Calculated properties

The band of the Si-H stretch of SiH3 bonded to Sn (one mode per cell) at the reacting site after the step SiH4(g) → SiH3* + H* (at the two atoms of one dimer (bare Si and bare Sn)) on clean Si(001)-2×1 (2.4 nm² cell) was studied in PBEsol (remark: the product may have lower forms), where its harmonic frequency ω equals 2158 cm^-1.
The oxygen–silicon complex (O_{As}–Si_{Al}) in zinc-blende AlAs (F4̄3m) (charge +1, C3v symmetry, local vibrational mode: the 5th highest of 5, 2-fold degenerate, in a phonon gap) was studied in r2SCAN (remark: its lab check passed, but had no case like this), where its harmonic frequency ω equals 240 cm^-1 and its harmonic LVM frequency with the defect's ¹⁶O replaced by ¹⁸O equals 238 cm^-1.
Within r2SCAN, the nitrogen–hydrogen complex (N_{O}–Hᵢ) in zircon-type HfSiO₄ (charge 0, C1 symmetry, local vibrational mode: the 3rd highest of 3, a bend or wag of H across its bond to N, in a phonon gap) (remark: its lab check passed, but had no case like this) is found to have a harmonic frequency ω of 787 cm^-1 and a harmonic wavenumber after ¹⁴N → ¹⁵N isotopic substitution at the defect N atom of 784 cm^-1.
The band of the bend of OH bonded to two Hf (the highest in wavenumber of 5 such; one mode per cell) on a-HfO₂ terminated by OH at an areal density of 6.7 nm⁻² (1.2 nm² per periodic cell) was studied in r²SCAN+rVV10 (remark: such values missed their lab check in r2SCAN+rVV10; one small patch, and a learned potential made the glass), where its harmonic frequency ω equals 1318 cm^-1 and its harmonic wavenumber after deuteration (H → D) equals 955 cm^-1.